(21-30)-oriented HfSe surface in P-6m2, #187 by r2SCAN -> surface energy 1.66 J/m²